Calculated properties

r²SCAN+rVV10 run on monoclinic CaNa₄Si₂Te₆ in C2 finished: n-type DOS effective mass = 0.84 m_e, electron effective density of states (Nc) at 300 K = 1.9e+19 cm^-3, energy distance from the lowest conduction band to the next = 0.10 eV, hole effective mass m_p* = 1.9 m_e, valence-band density-of-states effective mass = 3.6 m_e, effective DOS N_v (T = 300 K) = 1.7e+20 cm^-3